At the TM level, Au substituting for As in Cu3AsS4 (I-42m) (1 in 4) shows a DOS within ~0.4 eV of E_F of 0.397 states/eV per atom. According to HSEsol, the Ru2Pt3 (10-11) surface (R-3m, rhombohedral) (9.4 Å film) has a workfunction of 5.20 eV. According to DFT (r2SCAN), the Ba2TlPCl2 (11-20) surface (P-6m2, hexagonal) (8.9 Å film) has an E_surf of 0.40 J/m². According to DFT (PBEsol), BaMg6Ag4 (P-6m2, hexagonal) has a DOS within ~0.4 eV of E_F of 0.540 states/eV per atom. According to rev-vdW-DF2, the PbSeO4 (001) surface (P21/c, monoclinic) (7.0 Å film) has an ionization potential of 7.65 eV. According to HSE06+D3(BJ), SiSbSe3 (R-3, rhombohedral) has a heat of formation of -0.36 eV/atom. At the PBEsol+D3 level, the AgAlSe2 (11-20) surface (P3m1, trigonal) (7.4 Å film) shows an ionization potential of 5.78 eV. According to HSE12s, a (100)-oriented film of Fe2CoPdNi2 (about 11 Å thick (on the ordered crystal's own axes), with Au for the outermost Ni) has a theoretical band gap of 0.00 eV. At the DFT (PBEsol) level, B_i^0 in TiRuO3 (R-3, rhombohedral) (40-atom cell, from the pure elements) shows an E_f of 1.45 eV. At the DFT (r2SCAN) level, HfRhSi (Pnma, orthorhombic) shows a heat of formation of -1.12 eV/atom. According to DFT (PBEsol), the MgRh3In2 (11-20) surface (P-3m1, trigonal) (8.9 Å film) has a DOS within ~0.2 eV of E_F of 0.553 states/eV per atom. At the hybrid DFT (HSE06) level, the Cs2AuH5 (100) surface (I4mm, tetragonal) (6.2 Å film) shows a theoretical smallest direct gap of 2.821 eV.